| compound | symmetry | case | method | remark | result |
|---|---|---|---|---|---|
| Ti5Ge3N | P6_3/mcm | - | DFT-r2SCAN | - | a 7.497 Å; c lattice constant 5.238 Å |
| W2RuAl5 | P4/mmm | gallium at the aluminum position (GaAl) (next to 8 Al and 4 W), 1 in 20 | DFT-r2SCAN | - | a 3.795 Å; c lattice constant 8.216 Å; mean dopant–neighbour distance over the 12 closest atoms 2.785 Å; relative variation of the volume per atom 0.061 % |
| Hf2ZrS4Te2 | P-3m1 | - | r2SCAN+D3(BJ) | - | a 3.743 Å; c lattice constant 18.60 Å |
| Hg2Zn5S6Te | R3m | Br substituting for S (site 2 of 6), 1 in 18 | DFT-r2SCAN | - | a 3.979 Å; c lattice constant 70.23 Å; mean dopant–neighbour distance over the 4 closest atoms 2.951 Å; relative variation of the volume per atom 1.706 % |
| Pb2CdSnTe4 | P2/m | arsenic at the tellurium position (AsTe) (next to 1 Cd, 3 Pb and 2 Sn), 12.5% As | DFT-r2SCAN | doubtful: the cells may differ in a second way, such as a distortion that only some of them made, so their differences needn't come from the stated change | a 7.813 Å; unit cell dimension b 4.397 Å; c lattice constant 7.900 Å; relative variation of the volume per atom -2.300 % |
| NbMnPt14 | P4/mmm | palladium at the platinum position (PdPt) (site 1 of 5), 1 in 28 | DFT-PBEsol | - | a 5.525 Å; c lattice constant 7.845 Å; mean dopant–neighbour distance over the 12 closest atoms 2.792 Å; relative variation of the volume per atom -0.136 % |
| Ca3MoO6 | R-3 | - | DFT-r2SCAN | - | a 9.347 Å; c lattice constant 10.94 Å |
| RbMgSbBr6 | P312 | chlorine at the bromine position (ClBr), 2.78% Cl | DFT-HSE06 | - | a 7.128 Å; c lattice constant 7.711 Å; mean dopant–neighbour distance over the 2 closest atoms 2.602 Å; relative variation of the volume per atom -0.400 % |
| CuAl2Se3I | Cm | cadmium at the copper position (CdCu), 16.7% Cd | DFT-r2SCAN | - | a 13.19 Å; unit cell dimension b 3.972 Å; c lattice constant 7.029 Å; mean dopant–neighbour distance over the 4 closest atoms 2.689 Å; relative variation of the volume per atom 2.106 % |
| Sc4Pt2PdAg | R-3m | zirconium at the scandium position (ZrSc) (8-fold site), 1 in 16 | DFT-r2SCAN | - | a 4.693 Å; c lattice constant 22.96 Å; mean dopant–neighbour distance over the 8 closest atoms 2.851 Å; relative variation of the volume per atom 0.480 % |
| FePd9Ag2 | P4/mmm | - | DFT-PBEsol | - | a 3.901 Å; c lattice constant 11.57 Å |
| NbIr3 | Pm-3m | scandium at the niobium position (ScNb), 1 in 8 | DFT-r2SCAN | - | a 3.906 Å; mean dopant–neighbour distance over the 12 closest atoms 2.789 Å; relative variation of the volume per atom 0.149 % |
| InGaAsSb | Cm | tellurium at the antimony position (TeSb) (next to 2 Ga and 2 In), 16.7% Te | DFT-r2SCAN | - | a 16.00 Å; unit cell dimension b 4.378 Å; c lattice constant 10.30 Å; mean dopant–neighbour distance over the 4 closest atoms 2.821 Å; relative variation of the volume per atom 0.924 % |
| CaLa2Pd | Pnma | - | DFT-r2SCAN | - | a 7.489 Å; unit cell dimension b 10.46 Å; c lattice constant 6.570 Å; D_calc 5.475 g/cm^3; ⟨dNN⟩ 2.972 Å; shortest interatomic distance d_min 2.944 Å |
| Pd6NiSn | P4/mmm | - | DFT-r2SCAN | - | a 5.550 Å; c lattice constant 3.899 Å; D_calc 11.28 g/cm^3; ⟨dNN⟩ 2.736 Å; average nearest-neighbor distance around Pd (CN = 12) 2.769 Å |
| WC-type RuB | - | indium at the ruthenium position (InRu), 1 in 18 | DFT-r2SCAN | - | a 2.889 Å; c lattice constant 2.843 Å; mean dopant–neighbour distance over the 6 closest atoms 2.354 Å; relative variation of the volume per atom 2.211 % |